LDA gives a Cl atom occupying an O lattice site (ClO) (site 5 of 5) in GeSiO4 in #5 (site fraction 1/24) (remark: doubtful: it includes the strain energy of another functional's geometry) a ΔE_sub of 5.21 eV.

PW91 gives a H atom occupying an O lattice site (HO) (3-fold site) in ZnMgGe2O6 in #146 (site fraction 1/24) (remark: doubtful: it includes the strain energy of another functional's geometry) a ΔE_sub of 4.86 eV.

SevenNet-l3i5 (machine-learned potential) gives a substitutional B atom (BSi) in Si (elemental silicon) (site fraction 1/32) a ΔE_sub of 0.17 eV.

PBE gives a S atom occupying an As lattice site (SAs) in AlGaNAs in #160 (site fraction 1/7) a ΔE_sub of -1.58 eV.

PBE+D3 predicts that a C atom occupying a N lattice site (CN) (site 1 of 8) in Si5GeN8 in #6 (site fraction 1/16) (remark: doubtful: it includes the strain energy of another functional's geometry) has a ΔE_sub of 3.43 eV.

LDA gives Sc substituting for Al (site 2 of 6) in GaAl3N4 in Pm (1 in 12) (remark: doubtful: it includes the strain energy of another functional's geometry) a ΔE_sub of 0.08 eV.

PBEsol predicts that a Sn atom occupying a Ga lattice site (SnGa) in Al2GaInN4 in #6 (site fraction 1/4) has a ΔE_sub of 2.40 eV.

PBEsol predicts that a P atom occupying a S lattice site (PS) in Pb4SSe2Te in #47 (site fraction 1/4) (remark: doubtful) has a ΔE_sub of 1.65 eV.